First-principles data

compound; case; method; remark; standard deviation of per-atom Zn 1s binding-energy shifts in the initial-state approximation [eV]; minimum initial-state Zn 1s binding energy shift relative to the mean [eV]; highest initial-state Zn 1s binding energy minus the mean for the same atoms [eV]
amorphous multicomponent oxide with In, Ga and Zn cations in a mole ratio of 2:1:1; 18 Zn atoms, sample 4, generated by quenching, no defect introduced; DFT (r2SCAN); "not checked against measurements; a learned potential made the glass"; 0.20; -0.47; 0.31
low-density a-InGaZnO4 model with ρ = 5.24 g·cm⁻³; 24 Zn atoms, sample 8, generated by quenching, no defect introduced; DFT (r2SCAN); "not checked against measurements; a learned potential made the glass"; 0.20; -0.42; 0.66
amorphous In-Ga-Zn oxide (In:Ga:Zn = 1:1:4); 48 Zn atoms, defect-free, quenched sample 3; DFT (r2SCAN); "not checked against measurements; a learned potential made the glass"; 0.26; -0.53; 0.52
amorphous multicomponent oxide with In, Ga and Zn cations in a mole ratio of 2:2:1; 14 Zn atoms, sample 7, generated by quenching, no defect introduced; DFT (r2SCAN); "not checked against measurements; a learned potential made the glass"; 0.28; -0.47; 0.47
amorphous In-Zn-O with In:Zn = 5:1; 12 Zn atoms, sample 1, generated by quenching, no defect introduced; DFT (r2SCAN); "not checked against measurements; a learned potential made the glass"; 0.24; -0.48; 0.45